DFT results

monoclinic lithium manganese oxide Li5Mn11O24 [C2/m]; r2SCAN+U; bulk modulus 86 GPa
orthorhombic magnesium tungsten oxide Mg2WO5 [Cmcm]; DFT-r2SCAN; bulk modulus 133 GPa
bcc Nb; DFT-r2SCAN; bulk modulus 176 GPa; vs expt.: bulk modulus = 170.2 GPa (300 K)
rhombohedral rubidium sodium palladium phosphide RbNa2Pd3P2 [R-3m]; DFT-r2SCAN; bulk modulus 42 GPa
orthorhombic titanium aluminum boride Ti4AlB5 [Cmcm]; DFT (LDA); bulk modulus 217 GPa
trigonal Zn2NiRe2TeO14 [P-31c]; r2SCAN+rVV10; bulk modulus 64 GPa
cubic Ho-Tm-Ir-Ga compound Ho5Tm3Ir2Ga2 [F-43m]; DFT-r2SCAN; bulk modulus 73 GPa
fergusonite YNbO4 [C2/c]; DFT-r2SCAN; bulk modulus 150 GPa
monoclinic Ru-Ga compound Ru3Ga [C2/m]; DFT (LDA); bulk modulus 292 GPa
Ba4PtO6 [R-3c]; DFT-r2SCAN; bulk modulus 86 GPa
LaSmO2I2 [Pmma]; DFT-r2SCAN; bulk modulus 24 GPa
MgMnAuTe6 [Pca21]; DFT-r2SCAN; bulk modulus 44 GPa